Computed values

amorphous oxide with a metal composition of In:Ga:Zn = 2:3:1, In atom (bonded to 5 O and 1 H; to 6 O without the defect; 1.85 Å from the defect) at an O vacancy holding two H (charge 0; as two H on metals; the missing O was bonded to 1 In and 2 Ga; nearest metals Ga at 1.8 Å, In at 2.1 Å, Ga at 2.5 Å, Zn at 3.3 Å and Ga at 3.4 Å) by LAK on r2SCAN geometries (remark: such values missed their lab check, which had only other elements; a learned potential made the glass) -> QCC C_Q for In-115 192 MHz
wurtzite CoO(0001) with 5.7 bridging OH per nm² (a model of native cobalt oxide), reaction Ru(tmm)(CO)3 → C7H5O3Ru* + H* (by C-H scission, and then H2O leaves to the gas; Ru(tmm)(CO)3 = tricarbonyl(trimethylenemethane)ruthenium) at a full inhibitor layer of acetic acid (bound by AcOH + OH* → C2H3O2* + H2O; 5.7 per nm²), less one molecule per cell,, surface cell area 1.40 nm², p = 10 Pa by transition-state theory on rev-vdW-DF2//r2SCAN+rVV10 (remark: not checked against measurements; from a constrained structure, not a true saddle; the highest top is that of the by-product's leaving; the true top may be higher; this method nearly closes the oxide's gap; with estimated vibrations) -> log10 of the site-normalised net rate (s⁻¹) at 150 °C, parallel reactions not considered -16.7, log10 of the site-normalised net rate (s⁻¹) at 250 °C, parallel reactions not considered -13.6, log10 of the site-normalised net rate (s⁻¹) at 350 °C, parallel reactions not considered -11.5
a-Si3N4 with 4.3 NH2/nm² and 4.3 NH/nm², reaction N-H* + Ru(EtCp)2 → N-Ru(EtCp)* + EtCpH (Ru(EtCp)2 = bis(ethylcyclopentadienyl)ruthenium) at a full inhibitor layer of benzoic acid (bound by PhCOOH + NH2* → C7H5O2* + NH3; 4.3 per nm²), less one molecule per cell,, surface cell area 1.16 nm², p = 10 Pa by transition-state theory on HSE06-D3(BJ)//r2SCAN+rVV10 (remark: not checked against measurements; from a constrained structure, not a true saddle; its edge-sharing tetrahedra may be unusually reactive; one patch of a glass that a learned potential made; the slab has a lower form; with estimated vibrations) -> Arrhenius parameter Ea for the rate constant from the adsorbed state at 250 °C 5.59 eV, log10(k/s⁻¹) from the adsorbed state at 250 °C -40.9, log10 of the reactive uptake coefficient at 250 °C -52.2
a-HfO2 (6.7 OH/nm²), reaction O-H* + Ru(EtCp)2 → O-Ru(EtCp)* + EtCpH (Ru(EtCp)2 = bis(ethylcyclopentadienyl)ruthenium) at a full inhibitor layer of ethanol (bound by EtOH + OH* → C2H5O* + H2O; 5.9 per nm²), slab cell with a surface area of 1.19 nm² by rev-vdW-DF2//r2SCAN+rVV10 (remark: not checked against measurements; from a constrained structure, not a true saddle; one patch of a glass that a learned potential made) -> transition-state energy relative to the separated reactants 6.23 eV, ΔE‡ (from the adsorbed state) 6.94 eV, shift of the transition-state energy by the inhibitor, inhibited less uninhibited surface, each at its best site 5.42 eV